Calculated properties

[PET-OMAD-S (machine-learned potential)] LiInS2 (space group Pmmm): minimum optical phonon frequency ω_min at the Γ point (imaginary modes negative) = -49.16 cm-1
[PBE] NaFeO2 (sodium ferrite) (space group C2/m): maximum local spin moment = 3.808 μ_B; vs expt.: NaFeO2 (β, Pna21): ordered moment 4.2 μB (for Fe, 290 K)
[PBE] SrPbSn2O6 (space group Amm2): effective mass of electrons = 0.23 m₀
[SevenNet-l3i5 (machine-learned potential)] HfZrO4 (HZO) (space group Pc), +1% biaxial strain parallel to (100): volume = 11.7 Å³ per atom